DFT results

Within SCAN, FeCoF$_{4}$ (Cmmm) (uniaxial strain ε = -0.8% along [010]) is found to have a maximum site-projected spin moment of 3.694 μ_B.

Fe3Ni3Se8 (C2/m) (-4.5% biaxial strain in the (001) plane, other dimensions held) was studied in DFT (LDA), where its nearest-neighbor distance averaged over all atoms equals 2.266 angstrom, its minimum distance from Se to its nearest neighbors equals 2.238 angstrom and its d$_{max}$ from Se to its first coordination shell equals 2.417 angstrom.

Within DFT-PBEsol, HfTa$_{4}$C$_{5}$ (C2/m) (strained +1.5% in shear between [010] and [001]) is found to have a nearest-neighbor distance averaged over all atoms of 2.215 angstrom, a minimum distance from C to its nearest neighbors of 2.209 angstrom and a d$_{max}$ from C to its first coordination shell of 2.278 angstrom.

Mg$_{2}$CdZnO$_{4}$ (I4/mmm) was studied in DFT-PBE, where its directional harmonic mean hole mass ⟨1/m$_{h}$*⟩⁻¹ equals 0.724 m₀ and its energy relative to the P4mm ordering with 29% unlike pairs equals 14.11 meV/atom.

Within DFT-PBEsol, MoAl2B2 (Imm2) is found to have a ΔE$_{f}$ of 0.03 eV per atom.

TaNb$_{3}$Ni$_{2}$C (Fd$\bar{3}$m) was studied in DFT-PBE, where its total magnetic moment per atom equals 0.00 μ_B/atom.

In$_{5}$P$_{3}$Sb$_{2}$ (Cm) (ε$_{biax}$ = +2.4% in the (001) plane) was studied in DFT-PBEsol, where its calculated bandgap equals 0.00 eV.

Cs$_{2}$PbGeI$_{6}$ (Fm$\bar{3}$m) (ε$_{biax}$ = +3% in the (001) plane) was studied in r²SCAN+rVV10, where its calculated min. direct gap equals 1.099 eV.

Within DFT-PBE, MgHgZn$_{2}$S$_{4}$ (P3m1) (ε$_{biax}$ = -1.2% in the (0001) plane) is found to have a volume per atom of 22.2 Å³/atom.

Ti3Co3GeSi2 (P-62m) was studied in SCAN (remark: doubtful), where its volume per atom equals 12.9 Å³/atom.

cubic perovskite CsMnF$_{3}$ was studied in DFT-PBEsol (remark: not the ground state), where its cell length a equals 4.314 angstrom. Experiment gives CsMnF3 (Pm-3m) a = 4.331 Å (cubic perovskite (CsMnF3 II), high-pressure phase quenched to ambient conditions).

O3-type NaCrO$_{2}$ was studied in DFT-PBEsol, where its volume per atom equals 10.2 Å³/atom.